At the transition-state theory on r2SCAN+rVV10 level, the reaction Hf(MeCp)2Me(OMe) → Hf(MeCp)2(OMe)* + Me* (Hf(MeCp)2Me(OMe) = methoxo(methyl)bis(methylcyclopentadienyl)hafnium) at a full inhibitor layer of acetic acid (bound by AcOH → C2H3O2* + ½ H2; 7.6 per nm²), less one molecule per cell, on Ru(0001) (clean surface) (1.57 nm² supercell, gas pressure 10 Pa) (remark: not checked against measurements; a surface atom is drawn up, over an unknown barrier; from a constrained structure, not a true saddle; the inhibitors move aside, over an unknown barrier; with estimated vibrations) shows a log10 of the pre-exponential factor for the reaction from the adsorbed state in s⁻¹ at 250 °C of 10.4 and a log k (base 10, k in s⁻¹) for the surface reaction from the adsorbed state at 250 °C of -31.3.

At the r2SCAN+rVV10 level, the reaction [C5H7O2]* + MoO2Cl2 → Cl* + [C5H7O2]MoO2Cl* at a full inhibitor layer of acetylacetone (enol) (bound by Hacac → C5H7O2* + H*; 0.7 per nm²) on amorphous SiO<sub>2</sub> with 4.1 OH/nm² (surface cell area 1.45 nm²) (remark: not checked against measurements; one patch of a glass that a learned potential made; the slab has a lower form) shows an E<sub>TS</sub> relative to the separated reactants of 0.49 eV, a barrier height measured from the adsorbed state of 1.42 eV and an E(adsorbed products) − E(separated reactants) of 0.47 eV.